{"formula": "Bi5In4Mg3", "sg": "C2/m", "xc": "r2SCAN+rVV10", "In-5s N(E_F) per eV per In atom": 0.15, "In-5p N(E_F) per eV per In atom": 0.28, "Bi-6s N(E_F) per eV per Bi atom": 0.025, "Bi-6p N(E_F) per eV per Bi atom": 0.38}
{"formula": "BaGa12Ge4", "sg": "Im-3", "xc": "DFT (r2SCAN)", "Ba-5d N(E_F) per eV per Ba atom": 0.26, "Ga-4s N(E_F) per eV per Ga atom": 0.050, "Ga-4p N(E_F) per eV per Ga atom": 0.29, "Ge-4s N(E_F) per eV per Ge atom": 0.042, "Ge-4p N(E_F) per eV per Ge atom": 0.29}
{"formula": "Ni6PdTi", "sg": "P4/mmm", "xc": "DFT (r2SCAN)", "Ti-3d N(E_F) per eV per Ti atom": 0.36, "Ni-3d N(E_F) per eV per Ni atom": 1.15, "Pd-4d N(E_F) per eV per Pd atom": 0.72}
{"formula": "Ag3AuSn6", "sg": "P21/c", "xc": "DFT (r2SCAN)", "Ag-4d N(E_F) per eV per Ag atom": 0.063, "Au-5d N(E_F) per eV per Au atom": 0.094, "Sn-5s N(E_F) per eV per Sn atom": 0.084, "Sn-5p N(E_F) per eV per Sn atom": 0.50}
{"formula": "PdRu2Ti3", "sg": "P4/mmm", "xc": "DFT (r2SCAN)", "Ti-3d N(E_F) per eV per Ti atom": 1.10, "Ru-4d N(E_F) per eV per Ru atom": 0.33, "Pd-4d N(E_F) per eV per Pd atom": 0.62}
{"formula": "AuBa2CaSr", "sg": "P4/mmm", "xc": "DFT (r2SCAN)", "Ba-5d N(E_F) per eV per Ba atom": 0.81, "Sr-4d N(E_F) per eV per Sr atom": 0.84, "Ca-3d N(E_F) per eV per Ca atom": 0.31, "Au-5d N(E_F) per eV per Au atom": 0.028}
{"formula": "FeMn", "sg": "C2/m", "xc": "DFT (r2SCAN)", "Mn-3d N(E_F) per eV per Mn atom": 0.46, "Fe-3d N(E_F) per eV per Fe atom": 0.62}
{"formula": "CoRhTi2", "sg": "P4/mmm", "xc": "DFT (r2SCAN)", "Ti-3d N(E_F) per eV per Ti atom": 0.83, "Co-3d N(E_F) per eV per Co atom": 0.23, "Rh-4d N(E_F) per eV per Rh atom": 0.34}
{"formula": "Cr4Ir7Rh", "sg": "P-1", "xc": "DFT (r2SCAN)", "Cr-3d N(E_F) per eV per Cr atom": 0.74, "Rh-4d N(E_F) per eV per Rh atom": 0.85, "Ir-5d N(E_F) per eV per Ir atom": 0.67}
{"formula": "NbRu4Ti3", "sg": "Pmmm", "xc": "DFT (r2SCAN)", "Ti-3d N(E_F) per eV per Ti atom": 0.37, "Nb-4d N(E_F) per eV per Nb atom": 0.52, "Ru-4d N(E_F) per eV per Ru atom": 0.18}
{"formula": "La4STe3", "sg": "R-3m", "xc": "r2SCAN+rVV10", "La-5d N(E_F) per eV per La atom": 0.79, "La-4f N(E_F) per eV per La atom": 0.18, "Te-5s N(E_F) per eV per Te atom": 0.004, "Te-5p N(E_F) per eV per Te atom": 0.063, "S-3p N(E_F) per eV per S atom": 0.040}
{"formula": "TiAu4Zn5", "sg": "P4/mmm", "xc": "DFT (r2SCAN)", "Ti-3d N(E_F) per eV per Ti atom": 0.88, "Au-5d N(E_F) per eV per Au atom": 0.054, "Zn-3d N(E_F) per eV per Zn atom": 0.007}
{"formula": "B3VZr", "sg": "Cmcm", "xc": "DFT (r2SCAN)", "Zr-4d N(E_F) per eV per Zr atom": 0.20, "V-3d N(E_F) per eV per V atom": 0.64, "B-2p N(E_F) per eV per B atom": 0.046}
{"formula": "PtRh3Zn4", "sg": "P4/mmm", "xc": "DFT (r2SCAN)", "Rh-4d N(E_F) per eV per Rh atom": 0.63, "Pt-5d N(E_F) per eV per Pt atom": 0.17, "Zn-3d N(E_F) per eV per Zn atom": 0.016}
{"formula": "Ba5Hg2O2Sb4", "sg": "C2/m", "xc": "r2SCAN+rVV10", "Ba-5d N(E_F) per eV per Ba atom": 0.041, "Hg-5d N(E_F) per eV per Hg atom": 0.009, "Sb-5s N(E_F) per eV per Sb atom": 0.003, "Sb-5p N(E_F) per eV per Sb atom": 0.15, "O-2p N(E_F) per eV per O atom": 0.014}
{"formula": "Y4Ag3Sn", "sg": "I4/mmm", "xc": "DFT (r2SCAN)", "Y-4d N(E_F) per eV per Y atom": 0.83, "Ag-4d N(E_F) per eV per Ag atom": 0.059, "Sn-5s N(E_F) per eV per Sn atom": 0.020, "Sn-5p N(E_F) per eV per Sn atom": 0.21}
{"formula": "GaMoTi3", "sg": "C2/m", "xc": "DFT (r2SCAN)", "Ti-3d N(E_F) per eV per Ti atom": 0.89, "Mo-4d N(E_F) per eV per Mo atom": 0.38, "Ga-4s N(E_F) per eV per Ga atom": 0.025, "Ga-4p N(E_F) per eV per Ga atom": 0.24}
{"formula": "AgAu3Mg4", "sg": "R-3m", "xc": "DFT (r2SCAN)", "Ag-4d N(E_F) per eV per Ag atom": 0.028, "Au-5d N(E_F) per eV per Au atom": 0.046}
{"formula": "Cu4In6Y", "sg": "I-42m", "xc": "DFT (r2SCAN)", "Y-4d N(E_F) per eV per Y atom": 0.58, "Cu-3d N(E_F) per eV per Cu atom": 0.070, "In-5s N(E_F) per eV per In atom": 0.099, "In-5p N(E_F) per eV per In atom": 0.22}
{"formula": "Ag7Sr2", "sg": "Cmcm", "xc": "DFT (r2SCAN)", "Sr-4d N(E_F) per eV per Sr atom": 0.57, "Ag-4d N(E_F) per eV per Ag atom": 0.036}
{"formula": "LiZrP", "sg": "I4/mmm", "xc": "DFT (r2SCAN)", "Zr-4d N(E_F) per eV per Zr atom": 0.85, "P-3p N(E_F) per eV per P atom": 0.13}
{"formula": "As2SrZn", "sg": "Pnma", "xc": "DFT (r2SCAN)", "Sr-4d N(E_F) per eV per Sr atom": 0.088, "Zn-3d N(E_F) per eV per Zn atom": 0.001, "As-4s N(E_F) per eV per As atom": 0.003, "As-4p N(E_F) per eV per As atom": 0.067}
{"formula": "Ag3Al6Zn", "sg": "P-3m1", "xc": "DFT (r2SCAN)", "Ag-4d N(E_F) per eV per Ag atom": 0.045, "Zn-3d N(E_F) per eV per Zn atom": 0.017, "Al-3p N(E_F) per eV per Al atom": 0.22}
{"formula": "InPd6SiSr2", "sg": "C2/m", "xc": "DFT (r2SCAN)", "Sr-4d N(E_F) per eV per Sr atom": 0.18, "Pd-4d N(E_F) per eV per Pd atom": 0.16, "In-5s N(E_F) per eV per In atom": 0.038, "In-5p N(E_F) per eV per In atom": 0.44, "Si-3p N(E_F) per eV per Si atom": 0.46}